DFT results

## HfV2MoO6 [#146]
SCAN+rVV10 results
maximum site-projected spin moment: 2.089 μB

## V3Se4 [#12]
r²SCAN results
maximum site-projected spin moment: 2.118 μB